Compound	Symmetry	Functional	Remark	Result
HgZnSe2	P-4m2, No. 115	r²SCAN+D3(BJ)	-	hole effective mass (harmonic mean over directions) 0.105 mₑ; energy relative to the P-3m1 phase -143.6 meV per atom
alpha-quartz GeO2	P3221, No. 154	PBEsol	doubtful	hole effective mass (harmonic mean over directions) 5.216 mₑ